Simulation summary

MgAl2O4 spinel (Fd-3m), Mo on Mg's site by r2SCAN meta-GGA => nearest-neighbour Mo–O distance, charge state 0 2.04 Å, magnitude of the Mo displacement from its lattice site for defect charge 0 0.22 Å, nearest-neighbour Mo–O distance, charge state -1 2.08 Å, magnitude of the Mo displacement from its lattice site for defect charge -1 0.22 Å, nearest-neighbour Mo–O distance, charge state -2 1.99 Å, magnitude of the Mo displacement from its lattice site for defect charge -2 0.48 Å